First-principles data

Mg2Ti2Au2AgZn [P-4m2] / GGA-PBEsol / formation enthalpy -0.33 eV/atom
tetragonal K$_2$SCl$_4$IBr [I4] / PET-MAD-S 1.6 (machine-learned potential) / formation enthalpy -1.09 eV/atom
trigonal GeBi$_4$STe$_6$ [P-3m1] / rVV10 / formation enthalpy -0.25 eV/atom
cubic MgAuAgIn [F-43m] / AM05 / formation enthalpy -0.30 eV/atom
rhombohedral Hf$_2$InO [R3m] / HSE / formation enthalpy -1.22 eV/atom
HfNbMo3 [R3m] / r²SCAN / formation enthalpy -0.10 eV/atom
CdZn4O2Te3 [R3m] / GGA-PBEsol / formation enthalpy -0.52 eV/atom
tetragonal Zr$_2$Ti$_2$AsSb [I4mm] / WC / formation enthalpy -0.84 eV/atom
tetragonal MgNbPd$_6$ [P4/mmm] / PET-OMAD-S (machine-learned potential) / formation enthalpy -0.54 eV/atom
orthorhombic Mo$_2$Sn$_3$Sb [Fmm2] / BEEF-vdW / formation enthalpy 0.05 eV/atom
wurtzite gallium monophosphide / r²SCAN / formation enthalpy -0.52 eV/atom [expt.: GaP (sphalerite, F-43m): formation enthalpy = -24.9 kcal/mol (298 K, from cell with black phosphorus, emf)]
LiCo2IO6 [R3] / GGA-PBEsol / formation enthalpy -0.97 eV/atom
rhombohedral K$_3$RbMgAs$_2$ [R3m] / WC (remark: doubtful: it includes the strain energy of another functional's geometry) / formation enthalpy -0.39 eV/atom
B2PSb [I-42d] / PET-OMAD-S (machine-learned potential) / formation enthalpy 0.00 eV/atom
hexagonal ScVB$_4$ [P6/mmm] / HSE (remark: doubtful: it includes the strain energy of another functional's geometry) / formation enthalpy -0.90 eV/atom
Ti3Pb [Cmcm] / SevenNet-0 (machine-learned potential) (remark: doubtful) / formation enthalpy -0.12 eV/atom